NEVPT2 run on ordered Mg0.8Zn0.2Se (space group R3m) finished: ligand-field excitation energy to the ⁴T_1(F) state of cobalt(II) = 0.743 eV, ⁴T1(P) crystal-field transition energy of divalent cobalt = 2.31 eV
PBE0 run on SnHfO4 (space group P2/c) finished: high-frequency dielectric constant ε∞ = 3.99, minimum optical phonon frequency at q = 0 = 119 cm^-1, highest zone-centre vibrational frequency including the LO shift = 770 cm^-1